Simulation summary

formula; symmetry; functional; polycrystalline transverse sound velocity [km/s]; Debye temperature from elastic wave velocities [K]
ordered NaLi2P0.5Sb0.5; Pmm2; HISS+SOC; 2.744; 329.6
SrZn4Pd; P-6m2; SevenNet-l3i5 (machine-learned potential); 1.689; 211.9